| compound | symmetry | system | method | remark | result |
|---|---|---|---|---|---|
| trimolybdenum silicide | #223 | dissolved V, chemical-potential range limited by precipitation of the pure elements or by vacancies forming spontaneously, without other compounds as competing phases | RPBE on r²SCAN geometries | not checked against measurements | equilibrium activation energy for diffusion by the interstitial mechanism, relative to its most stable site (Mo-rich limit) 7.12 eV; equilibrium activation energy for diffusion by the interstitial mechanism, relative to its most stable site (Si-rich limit) 7.53 eV |
| WN | Pm-3m | dissolved Ta, rich limits set by the pure elements or spontaneous vacancies, ignoring other compounds | r²SCAN | not checked against measurements | equilibrium activation energy for diffusion by the interstitial mechanism, relative to its most stable site (W-rich limit) 8.24 eV; equilibrium activation energy for diffusion by the interstitial mechanism, relative to its most stable site (N-rich limit) 9.20 eV |
| HfC | Fm-3m | dissolved Na, rich limits set by the pure elements or spontaneous vacancies, ignoring other compounds | PBEsol on r²SCAN geometries | not checked against measurements | equilibrium activation energy for diffusion by the interstitial mechanism, relative to its most stable site (Hf-rich limit) 3.46 eV; equilibrium activation energy for diffusion by the interstitial mechanism, relative to its most stable site (C-rich limit) 4.68 eV |
| molybdenum disilicide | #139 | dissolved Cr, chemical-potential range limited by precipitation of the pure elements or by vacancies forming spontaneously, without other compounds as competing phases | r²SCAN | not checked against measurements; may not be converged with the cell's size; this route is in doubt | equilibrium activation energy for diffusion by the interstitial mechanism, relative to its most stable site (Mo-rich limit) 6.22 eV; equilibrium activation energy for diffusion by the interstitial mechanism, relative to its most stable site (Si-rich limit) 7.64 eV |
| ZrB2 | P6/mmm | dissolved Pt, rich limits set by the pure elements or spontaneous vacancies, ignoring other compounds | RPBE on r²SCAN geometries | not checked against measurements; may not be converged with the cell's size; this route is in doubt | equilibrium activation energy for diffusion by the interstitial mechanism, relative to its most stable site (Zr-rich limit) 9.17 eV; equilibrium activation energy for diffusion by the interstitial mechanism, relative to its most stable site (B-rich limit) 8.96 eV |
| NiSi2 | Fm-3m | dissolved Cd, rich limits set by the pure elements or spontaneous vacancies, ignoring other compounds | r²SCAN | not checked against measurements | equilibrium activation energy for diffusion by the interstitial mechanism, relative to its most stable site (Ni-rich limit) 6.62 eV; equilibrium activation energy for diffusion by the interstitial mechanism, relative to its most stable site (Si-rich limit) 6.45 eV |
| titanium monosilicide | #62 | dissolved Ag, chemical-potential range limited by precipitation of the pure elements or by vacancies forming spontaneously, without other compounds as competing phases | RPBE on r²SCAN geometries | not checked against measurements | equilibrium activation energy for diffusion by the interstitial mechanism, relative to its most stable site (Ti-rich limit) 5.68 eV; equilibrium activation energy for diffusion by the interstitial mechanism, relative to its most stable site (Si-rich limit) 4.83 eV |
| Ta4N5 | #87 | dissolved Mg, chemical-potential range limited by precipitation of the pure elements or by vacancies forming spontaneously, without other compounds as competing phases | optB86b-vdW on r²SCAN geometries | not checked against measurements; this route is in doubt | equilibrium activation energy for diffusion by the interstitial mechanism, relative to its most stable site (Ta-rich limit) 4.69 eV; equilibrium activation energy for diffusion by the interstitial mechanism, relative to its most stable site (N-rich limit) 6.43 eV |